Na2WCl6 in P21/c was studied in r2SCAN+U, where its heat of formation equals -1.52 eV/atom.
Within r2SCAN, trigonal In$_2$Au$_7$Y$_3$ in No. 164 is found to have a heat of formation of -0.75 eV/atom.
Zr$_2$CS MAX phase in No. 194 was studied in r2SCAN, where its heat of formation equals -1.48 eV/atom.
rhombohedral In$_2$PaPF$_{12}$ in No. 148 was studied in r2SCAN, where its heat of formation equals -3.04 eV/atom.
Within PBE, BaLa2NiO5 in I4/mcm is found to have a heat of formation of -2.60 eV/atom.
Within r2SCAN, trigonal Bi$_5$MgDy$_4$ in No. 164 is found to have a heat of formation of -0.90 eV/atom.
Within r2SCAN+U, monoclinic CrNaCl$_3$ in No. 9 is found to have a heat of formation of -1.61 eV/atom.
Within r2SCAN, YSc2Ge in P4/mmm is found to have a heat of formation of -0.59 eV/atom.